r2SCAN+rVV10 predicts that orthorhombic La5P4Te (Immm, #71) has a bulk modulus of 75 GPa. r2SCAN+rVV10 predicts that monoclinic La3SnO (C2/m, #12) has a bulk modulus of 48 GPa. r2SCAN+U gives orthorhombic Li2NiO2 a bulk modulus of 109 GPa. r2SCAN gives rhombohedral V2RuN (R3m, #160) a bulk modulus of 288 GPa. r2SCAN predicts that orthorhombic SrGd2O4 (Pnma, #62) has a bulk modulus of 107 GPa. r2SCAN gives hexagonal Sn2TaNbS4 (P-6m2, #187) a bulk modulus of 78 GPa. r2SCAN gives tetragonal YW2Si2C (P4/mmm, #123) a bulk modulus of 199 GPa. r2SCAN gives rhombohedral calcium hexafluoroplatinate (R-3, #148) a bulk modulus of 18 GPa. r2SCAN+rVV10 gives SrCa5Sb4 (C2/m) a bulk modulus of 31 GPa. r2SCAN predicts that orthorhombic YAuSe2 (Ima2, #46) has a bulk modulus of 52 GPa. r2SCAN+rVV10 predicts that monoclinic Y5PSe5 (C2/m, #12) has a bulk modulus of 72 GPa. r2SCAN predicts that rhombohedral BiIrS2 (R-3m, #166) has a bulk modulus of 97 GPa.